Computed values

According to rev-vdW-DF2, monoclinic TeMo$_3$O$_{12}$ in Pm has a mean distance from the Te site to its 5 nearest neighbours of 1.947 Å.